Computed values

1. Sc4CoAg3 (space group P4/mmm), +1.2% uniaxial strain along [001]: DFT (PBEsol) strain energy 0.281 meV/atom, uniaxial normal stress (compression negative) 0.580 GPa
2. HgAsSb (space group P3m1), +2% biaxial strain in the (0001) plane, other dimensions held: SevenNet-0+D3(BJ) (machine-learned potential) strain energy 5.946 meV/atom, direction-averaged in-plane stress σip (positive for tension) 1.815 GPa